Relaxed structures from a DFT study of the reaction H2(g) + Cl* → H* + HCl(g) (exchange with a surface group; the molecule's H atom bonds to the surface group's Cl atom, and the rest of the molecule stays on the surface) at a surface Al atom on otherwise clean AlN(10-10)

They can include metastable forms and reference structures, such as a clean host or a free molecule. Learned potentials proposed many of the starting structures, and made any amorphous part.

A slab (Al48ClH19N48), relaxed in r2SCAN+rVV10 with the first 48 atoms held:
116
Lattice="12.4152 0 0 0 9.9456 0 0 0 22.5" pbc="T T F"
H 0 4.48 6
H 3.104 4.48 6
H 6.208 4.48 6
H 9.311 4.48 6
H 0 9.453 6
H 3.104 9.453 6
H 6.208 9.453 6
H 9.311 9.453 6
H 0 2.213 6.542
H 3.104 2.213 6.542
H 6.208 2.213 6.542
H 9.311 2.213 6.542
H 0 7.186 6.542
H 3.104 7.186 6.542
H 6.208 7.186 6.542
H 9.311 7.186 6.542
Al 0 0 7.501
Al 3.104 0 7.501
Al 6.208 0 7.501
Al 9.311 0 7.501
N 0 1.898 7.501
N 3.104 1.898 7.501
N 6.208 1.898 7.501
N 9.311 1.898 7.501
Al 0 4.973 7.501
Al 3.104 4.973 7.501
Al 6.208 4.973 7.501
Al 9.311 4.973 7.501
N 0 6.871 7.501
N 3.104 6.871 7.501
N 6.208 6.871 7.501
N 9.311 6.871 7.501
Al 1.552 2.486 8.397
Al 4.656 2.486 8.397
Al 7.76 2.486 8.397
Al 10.863 2.486 8.397
N 1.552 4.385 8.397
N 4.656 4.385 8.397
N 7.76 4.385 8.397
N 10.863 4.385 8.397
Al 1.552 7.459 8.397
Al 4.656 7.459 8.397
Al 7.76 7.459 8.397
Al 10.863 7.459 8.397
N 1.552 9.357 8.397
N 4.656 9.357 8.397
N 7.76 9.357 8.397
N 10.863 9.357 8.397
N 1.557 1.881 10.18
N 4.659 1.876 10.172
N 7.754 1.882 10.181
N 10.861 1.879 10.183
Al 1.551 4.932 10.194
Al 4.657 4.94 10.186
Al 7.76 4.931 10.195
Al 10.862 4.934 10.201
N 1.552 6.844 10.179
N 4.656 6.849 10.179
N 7.759 6.843 10.178
N 10.864 6.846 10.179
Al 1.55 9.918 10.194
Al 4.656 9.916 10.193
Al 7.762 9.919 10.192
Al 10.863 9.914 10.196
Al 0 7.455 11.047
Al 3.101 7.464 11.037
Al 6.211 7.462 11.038
Al 9.311 7.452 11.046
Al 0.004 2.48 11.052
Al 3.12 2.468 11.067
Al 6.196 2.469 11.079
Al 9.302 2.482 11.06
N 0.003 4.366 11.092
N 3.117 4.362 11.087
N 6.195 4.363 11.089
N 9.308 4.368 11.093
N -0.001 9.34 11.085
N 3.101 9.343 11.078
N 6.213 9.341 11.078
N 9.31 9.337 11.084
N 0.006 1.855 12.89
N 3.117 1.872 12.876
N 6.195 1.874 12.887
N 9.305 1.857 12.887
Al 3.061 4.923 12.902
Al 6.258 4.919 12.906
N 0.002 6.822 12.883
N 3.105 6.815 12.878
N 6.209 6.816 12.88
N 9.307 6.823 12.885
Al 3.098 9.919 12.948
Al 6.211 9.922 12.94
Al 9.315 9.902 12.948
Al -0.001 4.92 12.967
Al 9.304 4.916 12.97
Al 0 9.9 12.959
Al 1.568 2.58 13.546
Al 10.862 2.589 13.525
Al 1.553 7.568 13.524
Al 4.656 7.593 13.479
Al 7.758 7.574 13.525
Al 10.863 7.563 13.525
Al 7.747 2.561 13.606
N 1.559 4.338 13.733
N 4.656 4.338 13.713
N 7.753 4.333 13.742
N 10.862 4.339 13.732
N 1.554 9.315 13.716
N 4.657 9.324 13.677
N 7.758 9.325 13.726
N 10.862 9.312 13.723
Al 4.653 2.431 13.796
H 4.653 4.593 14.702
H 7.784 1.222 15.216
H 7.749 1.918 15.545
Cl 4.598 2.062 15.912

A slab (Al48ClH19N48), relaxed in r2SCAN+rVV10 with the first 48 atoms held:
116
Lattice="12.4152 0 0 0 9.9456 0 0 0 22.5" pbc="T T F"
H 0 4.48 6
H 3.104 4.48 6
H 6.208 4.48 6
H 9.311 4.48 6
H 0 9.453 6
H 3.104 9.453 6
H 6.208 9.453 6
H 9.311 9.453 6
H 0 2.213 6.542
H 3.104 2.213 6.542
H 6.208 2.213 6.542
H 9.311 2.213 6.542
H 0 7.186 6.542
H 3.104 7.186 6.542
H 6.208 7.186 6.542
H 9.311 7.186 6.542
Al 0 0 7.501
Al 3.104 0 7.501
Al 6.208 0 7.501
Al 9.311 0 7.501
N 0 1.898 7.501
N 3.104 1.898 7.501
N 6.208 1.898 7.501
N 9.311 1.898 7.501
Al 0 4.973 7.501
Al 3.104 4.973 7.501
Al 6.208 4.973 7.501
Al 9.311 4.973 7.501
N 0 6.871 7.501
N 3.104 6.871 7.501
N 6.208 6.871 7.501
N 9.311 6.871 7.501
Al 1.552 2.486 8.397
Al 4.656 2.486 8.397
Al 7.76 2.486 8.397
Al 10.863 2.486 8.397
N 1.552 4.385 8.397
N 4.656 4.385 8.397
N 7.76 4.385 8.397
N 10.863 4.385 8.397
Al 1.552 7.459 8.397
Al 4.656 7.459 8.397
Al 7.76 7.459 8.397
Al 10.863 7.459 8.397
N 1.552 9.357 8.397
N 4.656 9.357 8.397
N 7.76 9.357 8.397
N 10.863 9.357 8.397
N 1.557 1.882 10.182
N 4.655 1.874 10.171
N 7.754 1.881 10.18
N 10.864 1.878 10.182
Al 1.551 4.932 10.195
Al 4.656 4.943 10.185
Al 7.76 4.934 10.193
Al 10.863 4.937 10.2
N 1.553 6.843 10.178
N 7.759 6.843 10.178
N 10.861 6.847 10.18
N 4.658 6.85 10.18
Al 1.55 9.918 10.194
Al 4.657 9.914 10.194
Al 7.762 9.917 10.194
Al 10.862 9.912 10.197
Al -0.001 7.455 11.046
Al 3.101 7.464 11.037
Al 6.216 7.465 11.046
Al 0.004 2.48 11.053
Al 3.12 2.468 11.069
Al 6.192 2.465 11.068
Al 9.306 2.478 11.053
N 0.002 4.366 11.093
N 3.117 4.362 11.088
N 6.196 4.36 11.087
N 9.307 4.364 11.092
Al 9.307 7.456 11.055
N 0 9.34 11.085
N 3.1 9.343 11.078
N 6.212 9.344 11.078
N 9.311 9.341 11.085
N 0.004 1.856 12.891
N 3.12 1.872 12.881
N 6.195 1.874 12.88
N 9.305 1.857 12.892
Al 3.06 4.924 12.903
Al 6.248 4.926 12.897
N 0.003 6.822 12.883
N 3.105 6.815 12.878
N 6.21 6.816 12.88
N 9.306 6.823 12.884
Al 3.099 9.919 12.948
Al 6.221 9.916 12.949
Al -0.001 4.921 12.968
Al 9.314 4.922 12.958
Al 9.305 9.896 12.959
Al 12.414 9.899 12.958
Al 1.568 2.578 13.546
Al 7.744 2.582 13.548
Al 10.862 2.588 13.532
Al 1.553 7.57 13.523
Al 4.658 7.594 13.474
Al 10.861 7.564 13.519
Al 7.759 7.555 13.581
N 1.558 4.337 13.734
N 4.656 4.336 13.713
N 7.753 4.345 13.744
N 10.861 4.339 13.734
N 1.554 9.317 13.715
N 4.658 9.325 13.675
N 7.757 9.312 13.721
N 10.862 9.313 13.721
Al 4.658 2.428 13.801
H 4.653 4.593 14.702
H 7.771 6.197 15.243
H 7.759 6.898 15.561
Cl 4.674 2.058 15.914

A slab (Al48ClH19N48), relaxed in r2SCAN+rVV10 with the first 48 atoms held:
116
Lattice="12.4152 0 0 0 9.9456 0 0 0 22.5" pbc="T T F"
H 0 4.48 6
H 3.104 4.48 6
H 6.208 4.48 6
H 9.311 4.48 6
H 0 9.453 6
H 3.104 9.453 6
H 6.208 9.453 6
H 9.311 9.453 6
H 0 2.213 6.542
H 3.104 2.213 6.542
H 6.208 2.213 6.542
H 9.311 2.213 6.542
H 0 7.186 6.542
H 3.104 7.186 6.542
H 6.208 7.186 6.542
H 9.311 7.186 6.542
Al 0 0 7.501
Al 3.104 0 7.501
Al 6.208 0 7.501
Al 9.311 0 7.501
N 0 1.898 7.501
N 3.104 1.898 7.501
N 6.208 1.898 7.501
N 9.311 1.898 7.501
Al 0 4.973 7.501
Al 3.104 4.973 7.501
Al 6.208 4.973 7.501
Al 9.311 4.973 7.501
N 0 6.871 7.501
N 3.104 6.871 7.501
N 6.208 6.871 7.501
N 9.311 6.871 7.501
Al 1.552 2.486 8.397
Al 4.656 2.486 8.397
Al 7.76 2.486 8.397
Al 10.863 2.486 8.397
N 1.552 4.385 8.397
N 4.656 4.385 8.397
N 7.76 4.385 8.397
N 10.863 4.385 8.397
Al 1.552 7.459 8.397
Al 4.656 7.459 8.397
Al 7.76 7.459 8.397
Al 10.863 7.459 8.397
N 1.552 9.357 8.397
N 4.656 9.357 8.397
N 7.76 9.357 8.397
N 10.863 9.357 8.397
N 1.557 1.882 10.181
N 4.656 1.874 10.171
N 7.755 1.882 10.181
N 10.863 1.878 10.183
Al 1.552 4.933 10.195
Al 4.656 4.942 10.185
Al 7.76 4.933 10.195
Al 10.863 4.935 10.2
N 1.555 6.844 10.18
N 4.656 6.849 10.178
N 7.757 6.844 10.18
N 10.863 6.846 10.179
Al 1.55 9.917 10.193
Al 4.656 9.914 10.193
Al 7.762 9.917 10.193
Al 10.863 9.912 10.197
Al 0 7.455 11.046
Al 3.105 7.464 11.044
Al 6.207 7.464 11.044
Al 9.311 7.455 11.046
Al 0.005 2.48 11.053
Al 3.12 2.468 11.068
Al 6.192 2.468 11.068
Al 9.307 2.48 11.053
N 0.003 4.366 11.093
N 3.117 4.362 11.088
N 6.195 4.362 11.088
N 9.308 4.366 11.093
N 0 9.34 11.086
N 3.099 9.342 11.076
N 6.212 9.342 11.076
N 9.312 9.34 11.086
N 0.005 1.855 12.891
N 3.117 1.871 12.878
N 6.194 1.871 12.878
N 9.306 1.855 12.891
Al 3.06 4.925 12.903
Al 6.251 4.925 12.903
N 0.002 6.821 12.882
N 3.109 6.816 12.883
N 6.202 6.817 12.883
N 9.31 6.821 12.882
Al 3.101 9.917 12.943
Al 6.21 9.917 12.943
Al 0 4.92 12.967
Al 9.311 4.92 12.967
Al 0.001 9.899 12.959
Al 9.311 9.899 12.959
Al 1.568 2.579 13.545
Al 7.743 2.579 13.545
Al 10.863 2.588 13.533
Al 1.554 7.569 13.519
Al 4.656 7.587 13.523
Al 7.758 7.568 13.519
Al 10.863 7.563 13.525
N 1.559 4.338 13.735
N 4.656 4.331 13.713
N 7.752 4.338 13.735
N 10.863 4.339 13.734
N 1.556 9.315 13.716
N 4.656 9.328 13.674
N 7.755 9.315 13.716
N 10.863 9.312 13.723
Al 4.656 2.423 13.797
H 4.656 4.57 14.706
H 4.661 6.787 15.632
H 4.654 7.546 15.655
Cl 4.655 2.057 15.913

A slab (Al48H18N48), relaxed in r2SCAN+rVV10 with the first 48 atoms held:
114
Lattice="12.4152 0 0 0 9.9456 0 0 0 22.5" pbc="T T F"
H 0 4.48 6
H 3.104 4.48 6
H 6.208 4.48 6
H 9.311 4.48 6
H 0 9.453 6
H 3.104 9.453 6
H 6.208 9.453 6
H 9.311 9.453 6
H 0 2.213 6.542
H 3.104 2.213 6.542
H 6.208 2.213 6.542
H 9.311 2.213 6.542
H 0 7.186 6.542
H 3.104 7.186 6.542
H 6.208 7.186 6.542
H 9.311 7.186 6.542
Al 0 0 7.501
Al 3.104 0 7.501
Al 6.208 0 7.501
Al 9.311 0 7.501
N 0 1.898 7.501
N 3.104 1.898 7.501
N 6.208 1.898 7.501
N 9.311 1.898 7.501
Al 0 4.973 7.501
Al 3.104 4.973 7.501
Al 6.208 4.973 7.501
Al 9.311 4.973 7.501
N 0 6.871 7.501
N 3.104 6.871 7.501
N 6.208 6.871 7.501
N 9.311 6.871 7.501
Al 1.552 2.486 8.397
Al 4.656 2.486 8.397
Al 7.76 2.486 8.397
Al 10.863 2.486 8.397
N 1.552 4.385 8.397
N 4.656 4.385 8.397
N 7.76 4.385 8.397
N 10.863 4.385 8.397
Al 1.552 7.459 8.397
Al 4.656 7.459 8.397
Al 7.76 7.459 8.397
Al 10.863 7.459 8.397
N 1.552 9.357 8.397
N 4.656 9.357 8.397
N 7.76 9.357 8.397
N 10.863 9.357 8.397
N 1.549 1.88 10.18
N 4.661 1.881 10.18
N 7.763 1.874 10.167
N 10.854 1.88 10.183
Al 1.547 4.936 10.196
Al 4.661 4.943 10.183
Al 7.767 4.932 10.197
Al 10.859 4.931 10.2
N 1.556 6.845 10.182
N 4.652 6.849 10.177
N 7.756 6.843 10.18
N 10.866 6.844 10.176
Al 1.544 9.913 10.194
Al 4.662 9.918 10.193
Al 7.767 9.914 10.196
Al 10.856 9.918 10.199
Al 3.105 2.475 11.031
Al 3.104 7.462 11.037
Al 6.21 7.464 11.039
Al 9.314 7.459 11.05
Al 12.41 7.455 11.047
Al 6.238 2.468 11.065
Al 9.289 2.472 11.097
Al 12.4 2.48 11.051
N 0.008 4.366 11.094
N 3.121 4.365 11.105
N 6.188 4.36 11.083
N 9.311 4.36 11.081
N 0 9.339 11.086
N 3.102 9.343 11.082
N 6.207 9.342 11.08
N 9.313 9.341 11.087
N 3.091 1.868 12.873
N 6.246 1.874 12.863
N 9.285 1.863 12.904
N 12.407 1.853 12.886
Al 3.054 4.941 12.919
Al 6.28 4.919 12.893
N 0.007 6.823 12.884
N 3.118 6.83 12.902
N 6.171 6.81 12.874
N 9.327 6.806 12.86
Al 3.089 9.909 12.938
Al 9.304 4.903 12.956
Al 12.404 4.922 12.969
Al 6.248 9.924 12.953
Al 9.298 9.913 12.98
Al 12.401 9.899 12.958
Al 4.686 2.452 13.505
Al 1.532 2.592 13.524
Al 10.834 2.578 13.539
Al 7.764 7.503 13.52
Al 1.546 7.577 13.527
Al 4.664 7.641 13.491
Al 10.856 7.559 13.523
N 1.559 4.343 13.746
N 10.866 4.332 13.729
N 7.754 4.381 13.717
N 7.758 9.245 13.691
N 1.552 9.324 13.721
N 10.861 9.306 13.726
N 4.658 9.384 13.71
N 4.655 4.287 13.758
Al 7.767 2.557 13.892
H 4.697 4.569 14.737
H 7.649 1.997 15.388
